DFT results

Compound & Space group & Case & measured & Method & Remark & Result \\
\hline
beta-nickel diarsenide & - & (001) biaxial strain, ε = +0.8% & - & r2SCAN meta-GGA & - & average DOS within approximately ±0.2 eV of the Fermi level 0.365 states/eV per atom; strain energy per atom 1.264 meV/atom; avg. in-plane stress (+ = tension) 1.656 GPa \\
TaPtS$_{4}$ & - & sheet, biaxially strained in plane by +3% & - & RPBE+SOC & - & average DOS within approximately ±0.2 eV of the Fermi level 0.568 states/eV per atom \\
Pb$_{2}$FeNbO$_{6}$ & Amm2 & - & PbFe0.5Nb0.5O3 (alloy, rhombohedral perovskite, R3): ordered moment 0.8 μB (polycrystal, for Fe, 77 K, neutron diffraction) & rSCAN & - & average DOS within approximately ±0.2 eV of the Fermi level 0.087 states/eV per atom; spin polarization P close to the Fermi level -53.26 %; largest local magnetic moment (spin contribution) 4.105 μ_B \\
ZrPdTe$_{2}$S$_{2}$ & P2/m & - & - & r2SCAN meta-GGA & - & average DOS within approximately ±0.2 eV of the Fermi level 0.234 states/eV per atom \\
Co$_{2}$RuNi & Cmmm & - & - & DFT (PBE) & - & average DOS within approximately ±0.2 eV of the Fermi level 1.377 states/eV per atom; average v$_{F}$ 2.933 10⁵ m/s; spin polarization P close to the Fermi level -17.81 %; largest local magnetic moment (spin contribution) 1.325 μ_B \\
MgCd$_{2}$ & Fd$\bar{3}$m & - & - & DFT-LDA & - & average DOS within approximately ±0.2 eV of the Fermi level 0.259 states/eV per atom \\
rutile niobium dioxide & P4$_{2}$/mnm & - & - & r2SCAN meta-GGA & - & average DOS within approximately ±0.2 eV of the Fermi level 0.469 states/eV per atom \\
GaGe2SbTe5 & P3m1 & +1.5% biaxial strain in the (0001) plane & - & PBE+rVV10L & doubtful & average DOS within approximately ±0.2 eV of the Fermi level 0.266 states/eV per atom \\
FeCoB$_{2}$ & Amm2 & - & - & rSCAN & - & average DOS within approximately ±0.2 eV of the Fermi level 0.554 states/eV per atom; average v$_{F}$ 2.166 10⁵ m/s; spin polarization P close to the Fermi level -27.23 %; largest local magnetic moment (spin contribution) 1.503 μ_B \\
RhPt & R-3m & -1.6% biaxial strain in the (0001) plane & - & DFT (PBEsol) & - & average DOS within approximately ±0.2 eV of the Fermi level 1.649 states/eV per atom; average v$_{F}$ 4.400 10⁵ m/s; avg. in-plane stress (+ = tension) -8.838 GPa \\
TiVP$_{2}$ & Imm2 & (010) biaxial strain, ε = +1.6% & - & DFT (PBE) & - & average DOS within approximately ±0.2 eV of the Fermi level 0.878 states/eV per atom; average v$_{F}$ 1.839 10⁵ m/s; spin polarization P close to the Fermi level -21.46 %; largest local magnetic moment (spin contribution) 0.213 μ_B; strain energy per atom 4.264 meV/atom; avg. in-plane stress (+ = tension) 3.367 GPa \\
CrNiAs$_{2}$Se$_{6}$ & C2 & at a pressure of 8 GPa & - & r2SCAN+rVV10 & - & average DOS within approximately ±0.2 eV of the Fermi level 0.286 states/eV per atom; spin polarization P close to the Fermi level 2.54 %; largest local magnetic moment (spin contribution) 2.664 μ_B \\
TaSi$_{2}$C$_{3}$ & P3m1 & +1.5% strain applied along the [0001] axis & - & DFT (PBE) & - & average DOS within approximately ±0.2 eV of the Fermi level 0.404 states/eV per atom \\
SiC & P63/mmc & - & - & DFT (PBE) & - & average DOS within approximately ±0.2 eV of the Fermi level 0.120 states/eV per atom; structural energy difference relative to the P63mc form 784.1 meV/atom \\
NaScNi4Si2 & P-6m2 & on the lattice of NaLaNi4Si2 & - & DFT (PBEsol) & - & average DOS within approximately ±0.2 eV of the Fermi level 0.594 states/eV per atom \\
Li$_{3}$In$_{2}$ & P$\bar{3}$m1 & - & - & vdW-DF-cx & doubtful & average DOS within approximately ±0.2 eV of the Fermi level 0.313 states/eV per atom \\